Computed values

hexagonal PbSi4C7 [P-6] by PBE+D3 (remark: doubtful: the gap is so narrow that the bands may be inverted) => directionally averaged hole effective mass (harmonic mean) 0.106 m₀
zinc blende germanium carbide [F-43m], (001) biaxial strain, ε = +1% by GGA-PBEsol => directionally averaged hole effective mass (harmonic mean) 0.361 m₀, total energy per atom referenced to zero strain 2.546 meV per atom, ⟨σ∥⟩ (tension positive) 3.489 GPa
tetragonal ordered CuGa0.5Al0.5S2 [I-4], +2.25% biaxial strain in (001), no Poisson relaxation by GGA-PBE => directionally averaged hole effective mass (harmonic mean) 0.509 m₀, total energy per atom referenced to zero strain 9.234 meV per atom, ⟨σ∥⟩ (tension positive) 3.393 GPa
orthorhombic B2NP [Pmm2], pressurized to 1 GPa by LDA (remark: doubtful) => directionally averaged hole effective mass (harmonic mean) 0.472 m₀